DFT results

At the revPBE level, Ca1 Mg1 Mn3 O8 (space group Cm, no. 8) shows a net magnetic moment μ of 0.69 μB per atom.